{"formula": "Cu(111) slab with adsorbed atomic O", "xc": "rev-vdW-DF2", "shortest O-Cu distance (adsorbate O, surface Cu) [Å]": 1.89}